compound	symmetry	system	functional	remark	result
hexagonal HfCoSn	P6̄2c	neutral Sn antisite on the Co site (10-fold site), calculated in a cell of 36 atoms	MS-PBEl	-	density of states N(E) averaged over approximately E_F ± 0.4 eV 0.411 states/eV per atom
hexagonal Ca₅Ir₃S₁₂	P6̄2m	-	DFT (PBEsol)	-	density of states N(E) averaged over approximately E_F ± 0.4 eV 0.598 states/eV per atom; isotropic shear modulus μ (Hill approximation) 21.22 GPa; VRH Young's modulus 57.38 GPa; C11 74.49 GPa; C12 51.73 GPa; C13 50.33 GPa
Mg2B	C2/m	C substituting for B, 1 in 18	r2SCAN meta-GGA	-	density of states N(E) averaged over approximately E_F ± 0.4 eV 0.280 states/eV per atom
orthorhombic Ca₂TiPd₃Sb₄	C222	P atom occupying a Sb lattice site (site 1 of 3), site fraction 1/12	AM05	-	density of states N(E) averaged over approximately E_F ± 0.4 eV 0.494 states/eV per atom
A15 Ta₃Au	Pm3̄n	Re atom occupying an Au lattice site, site fraction 1/8	r2SCAN+SOC	-	density of states N(E) averaged over approximately E_F ± 0.4 eV 0.934 states/eV per atom
tetragonal Ru₂CoAl₃	P4/nmm	neutral Al antisite on the Ru site (site 2 of 2), calculated in a cell of 24 atoms	HSE06 hybrid DFT	-	density of states N(E) averaged over approximately E_F ± 0.4 eV 0.185 states/eV per atom
NbNi2	I4/mmm	neutral Nb vacancy, 27-atom cell	r2SCAN meta-GGA	-	density of states N(E) averaged over approximately E_F ± 0.4 eV 0.816 states/eV per atom
monoclinic Co₆NiSi₇	C2/m	neutral B interstitial, calculated in a cell of 28 atoms	r2SCAN meta-GGA	doubtful: the cells may differ in a second way, such as a distortion that only some of them made, so their differences needn't come from the stated change	density of states N(E) averaged over approximately E_F ± 0.4 eV 0.320 states/eV per atom; net magnetic moment of the simulation cell (spin only) 0.001 Bohr magnetons; maximum local spin moment 0.003 Bohr magnetons
purple plague (AuAl₂)	Fm3̄m	Mo atom occupying an Au lattice site, 12.5% Mo-doped	DFT (PBEsol)	-	density of states N(E) averaged over approximately E_F ± 0.4 eV 0.352 states/eV per atom
rhombohedral Zr₂Ti₂VN₅	R3m	-	DFT-LDA	-	density of states N(E) averaged over approximately E_F ± 0.4 eV 0.483 states/eV per atom
K4W2OCl10	I4/mmm	neutral K vacancy (10-fold site), 34-atom cell	DFT-LDA	-	density of states N(E) averaged over approximately E_F ± 0.4 eV 0.622 states/eV per atom
rhombohedral BaIrNiCu	R3m	Ag atom occupying an Ir lattice site, site fraction 1/8	DFT (PBEsol)	-	density of states N(E) averaged over approximately E_F ± 0.4 eV 0.794 states/eV per atom